Calculated properties

[vdW-DF-cx] GePb2Si [#12], lattice parameters set to Sn2GeSi values: near-Fermi-level density of states (DOS, window half-width ≈ 0.2 eV) = 0.206 states/eV per atom
[DFT-r2SCAN] Lu2FeCoC2 [Pmmm], +2.4% biaxial strain in the (100) plane (remark: doubtful: the average over energy may be far from the value at the Fermi level itself, and can even change the other way): near-Fermi-level density of states (DOS, window half-width ≈ 0.2 eV) = 0.360 states/eV per atom
[DFT-PBE] antiperovskite Cr3GaN, ε_[111] = +3%, uniaxial: near-Fermi-level density of states (DOS, window half-width ≈ 0.2 eV) = 1.070 states/eV per atom, strain energy = 6.548 meV atom⁻¹, uniaxial stress σ (positive in tension) = 6.481 GPa
[PW91] Pt4SiGe3 [Pm], +1% biaxial strain in the (010) plane, other dimensions held: near-Fermi-level density of states (DOS, window half-width ≈ 0.2 eV) = 0.251 states/eV per atom
[PW91] GePt2Si [#31]: near-Fermi-level density of states (DOS, window half-width ≈ 0.2 eV) = 0.246 states/eV per atom
[DFT (LDA)] MoPt2Ta [#25]: near-Fermi-level density of states (DOS, window half-width ≈ 0.2 eV) = 0.464 states/eV per atom, average electron speed at the Fermi level = 5.167 10⁵ m/s
[DFT-PBEsol] C4GeSi5 [#160], P = 8 GPa: near-Fermi-level density of states (DOS, window half-width ≈ 0.2 eV) = 0.124 states/eV per atom
[DFT-PBE] GaSbSe3, atomically thin sheet (remark: doubtful): near-Fermi-level density of states (DOS, window half-width ≈ 0.2 eV) = 0.248 states/eV per atom
[DFT-PBEsol] Hf2N4TiZr [#10], -1% (001) biaxial strain: near-Fermi-level density of states (DOS, window half-width ≈ 0.2 eV) = 0.375 states/eV per atom, strain energy = 3.371 meV atom⁻¹, ⟨σ∥⟩ (tension positive) = -4.858 GPa
[DFT-PBE] HfO4V [#65], ε = +1.6% along [100], all other strain components zero: near-Fermi-level density of states (DOS, window half-width ≈ 0.2 eV) = 0.551 states/eV per atom, spin polarization near EF = 100 %, highest spin moment of any atom = 1.056 μ_B, strain energy = 4.019 meV atom⁻¹, uniaxial stress σ (positive in tension) = 6.316 GPa
[r2SCAN+rVV10] GeMo2PbTe6 [#146], +3% (0001) biaxial strain: near-Fermi-level density of states (DOS, window half-width ≈ 0.2 eV) = 0.336 states/eV per atom, spin polarization near EF = 72.73 %, highest spin moment of any atom = 2.322 μ_B
[LAK] B11 AgTi: near-Fermi-level density of states (DOS, window half-width ≈ 0.2 eV) = 0.586 states/eV per atom, average electron speed at the Fermi level = 3.933 10⁵ m/s